Compound  Space group  System  Method  Remark  Result  experiment
Au-Cu compound AuCu4  #87  (110) surface plane, thickness t = 4.1 Å  HSE06  doubtful: it includes the strain energy of another functional's geometry  specific surface energy 1.41 J/m²  Cu0.8Au0.2 (alloy): mean surface energy 1.16 J/m² (1123 K)
Rh-Ag compound RhAg8  #139  -  HSE06  -  mean density of states in a window of roughly ±0.4 eV centred on EF 0.299 states/eV per atom  -
Fe4Ir  I4/m  (110) surface, 13.7 Å film  HSE06  -  theoretical band gap Eg 0.00 eV  -
palladium nickel antimonide Pd2NiSb6  #162  (10-10) surface plane, thickness t = 22.9 Å  WC  -  E_vac − EF 4.52 eV  -
Mn-Co-Ga compound MnCo5Ga4  #123  -  r2SCAN  doubtful  volume per atom 11.7 A^3/atom  -
zirconium oxide Zr3O  #167  O-site H (H_O), 1 of 8 replaced  rSCAN  -  mean density of states in a window of roughly ±0.4 eV centred on EF 0.574 states/eV per atom  -
La-Y-Ag compound La5YAg4  #123  -  PBEsol  -  lowest optical phonon frequency at Γ (imaginary shown as negative) 29.17 cm-1  -
lanthanum bismuth oxide LaBiO3  #62  (100) surface plane, thickness t = 9.7 Å  PBEsol  -  specific surface energy 0.71 J/m²  -